a single Mo adatom at a close-packed step, with Co in every second site of its edge, of Mo(110); r2SCAN+rVV10 (remark: this method missed its lab check on barriers; the added element's arrangement is assumed); E_hop for descent over the step (from the upper edge): 1.133 eV; ΔE_ES for the hopping mechanism, E_TS(descent) − E_TS(terrace): 1.069 eV
single zirconium adatom at an A-type step, with its square microfacet, on Pt(111); r2SCAN+rVV10 (remark: this method missed its lab check on barriers; the adatom is metastable, as it's lower once it enters or rearranges the surface; the program warned about an electronic state; the slab's magnetism may be an artefact); E_hop for descent over the step (from the upper edge): 0.967 eV; ΔE_ES for the hopping mechanism, E_TS(descent) − E_TS(terrace): 0.909 eV